1. TiCoSi (space group P-62m): DFT-PBEsol (remark: doubtful: two programs disagree under PBEsol) k (589 nm) 3.501
2. Ba₂CaAg₂S₄ (space group C2/m), (010)-oriented surface, 6.1 Å thick layer: DFT-PBEsol computed VBM–CBM gap 0.00 eV
3. Ru3Ga2Al, (010) film, about 13 Å thick ({110} on the underlying cubic axes), with Ge for the outermost Ga: DFT-r2SCAN electron work function 4.61 eV
4. NaCd₄As₃ (space group R-3m), (11-20)-oriented surface, 11.1 Å thick layer: DFT (LDA) density of states within about 0.2 eV of the Fermi energy 0.088 states/eV per atom